Computed values

[PET-MAD-S 1.6 (machine-learned potential)] SbSO (I4/mmm), +1% uniaxial strain along [110] (remark: without LO-TO splitting): highest zone-center phonon = 530 cm-1
[PBEsol] BaYIn₂ (P4/mmm, #123) (remark: without LO-TO splitting): highest zone-center phonon = 127 cm-1
[PBEsol] Ir6Zn3ZrAl2 (Immm), +1.5% biaxial strain in the (100) plane (remark: without LO-TO splitting): highest zone-center phonon = 316 cm-1
[PBEsol] nickel germanide (Pmmn, #59) (remark: without LO-TO splitting): highest zone-center phonon = 277 cm-1
[PET-OMat-S (machine-learned potential)] Cs₂MoF₅ (P4/mmm, #123) (remark: not the ground state; without LO-TO splitting): highest zone-center phonon = 499 cm-1
[PET-MAD-S 1.6 (machine-learned potential)] In₃As₂Sb (Pmn2₁, #31) (remark: without LO-TO splitting): highest zone-center phonon = 220 cm-1
[r2SCAN] In2AlBAs4 (Amm2), +2.25% biaxial strain in the (001) plane, other dimensions held (remark: without LO-TO splitting): highest zone-center phonon = 491 cm-1
[r²SCAN+D3(BJ)] ordered PtS₀.₆SeTe₀.₄ (P3m1, #156), P = 6 GPa (remark: without LO-TO splitting): highest zone-center phonon = 320 cm-1
[EAM (force field)] Ti₂WCu (Fm3̄m, #225) (remark: without LO-TO splitting): highest zone-center phonon = 241 cm-1
[r²SCAN+D3(BJ)-ATM] RhAsSe (P2₁3, #198) (remark: without LO-TO splitting): highest zone-center phonon = 279 cm-1
[SevenNet-l3i5 (machine-learned potential)] IrInO₄ (P2₁/c, #14) (remark: without LO-TO splitting): highest zone-center phonon = 663 cm-1
[r2SCAN] HfSe (P6̄m2, #187) (remark: without LO-TO splitting): highest zone-center phonon = 215 cm-1
[HISS] TaW₂Mo (Immm, #71), P = 8 GPa (remark: without LO-TO splitting): highest zone-center phonon = 281 cm-1
[PET-OMat-S (machine-learned potential)] Li₂BaBiP (I4mm, #107) (remark: without LO-TO splitting): highest zone-center phonon = 347 cm-1
[rigid-ion Morse (force field)] ordered BaSi₀.₅Ge₀.₅O₃ (Fm3̄m, #225) (remark: without LO-TO splitting): highest zone-center phonon = 782 cm-1
[r2SCAN] Cd3Zn2STe4 (R3m) (remark: without LO-TO splitting): highest zone-center phonon = 300 cm-1
[PBEsol] Sr2NiGe (R3m) (remark: without LO-TO splitting): highest zone-center phonon = 216 cm-1
[PBEsol] Hf₂Si₃C₅ (I4̄m2, #119) (remark: without LO-TO splitting): highest zone-center phonon = 798 cm-1
[PET-MAD-S 1.6+D3(BJ) (machine-learned potential)] Cs3Sc2AlSb3H3 (R3) (remark: without LO-TO splitting): highest zone-center phonon = 1672 cm-1
[PBEsol] MgSc₂C (R3̄m, #166) (remark: without LO-TO splitting): highest zone-center phonon = 484 cm-1
[PET-OMAD-S (machine-learned potential)] D03 Cu₃Al, uniaxially strained by +2% along [001] (remark: without LO-TO splitting): highest zone-center phonon = 291 cm-1
[PBEsol] Hf₅Ga₂C₃ (R3̄m, #166) (remark: without LO-TO splitting): highest zone-center phonon = 627 cm-1
[PBEsol] SrCuIn₂Ge (I4mm, #107), same cell size and shape as SrAuIn₂Ge (remark: without LO-TO splitting): highest zone-center phonon = 188 cm-1
[MACE-MPA-0 (machine-learned potential)] V₂TiSiC₄ (P3m1, #156) (remark: without LO-TO splitting): highest zone-center phonon = 573 cm-1
[PBEsol] Ga₂BiAs (R3m, #160) (remark: without LO-TO splitting): highest zone-center phonon = 238 cm-1
[PBEsol] ordered Cs₀.₅Na₀.₅YSe₂ (P6̄m2, #187) (remark: without LO-TO splitting): highest zone-center phonon = 230 cm-1
[PET-OMat-S (machine-learned potential)] Ta₅Ru (C2/m, #12), uniaxially strained by +3% along [010] (remark: without LO-TO splitting): highest zone-center phonon = 195 cm-1
[PBEsol] CuPS₃ (P4₂/mnm, #136), uniaxially strained by +3.6% along [001] (remark: without LO-TO splitting): highest zone-center phonon = 554 cm-1
[HSE06] TlSbF₄ (C2, #5), (001)-plane biaxial strain: +2% (remark: without LO-TO splitting): highest zone-center phonon = 536 cm-1
[r2SCAN] ordered Cd₀.₂Hg₀.₄Zn₀.₄Te (I4̄m2, #119) (remark: without LO-TO splitting): highest zone-center phonon = 178 cm-1
[r2SCAN] Sc₂YAl₂N₅ (R3̄m, #166) (remark: without LO-TO splitting): highest zone-center phonon = 728 cm-1
[PBEsol] Zr₂VB₄ (Immm, #71) (remark: without LO-TO splitting): highest zone-center phonon = 888 cm-1